Calculated properties

| Crystal | Space group | Case | Functional | Result |
|---|---|---|---|---|
| BiLi2NaBr6 | R-3, #148 | - | DFT-r2SCAN | density 4.114 g/cm³; mean distance to the nearest neighbour 2.744 Å; lattice constant a 6.981 Å; lattice constant c 20.81 Å; mean distance from the Bi site to its 6 nearest neighbours 2.871 Å |
| GaRuSr2 | R3m, #160 | at a pressure of 4.5 GPa | PET-OMAD-S (machine-learned potential) | volume 27.5 Å³/atom |